rVV10 gives AgAuGe2S4Se2 in Cm (remark: doubtful: the cell and its end members may not have kept one structure) an excess enthalpy over a mechanical mixture of C2/m AgGeSeS2 and C2/m AuGeSeS2 of -7.414 meV per atom.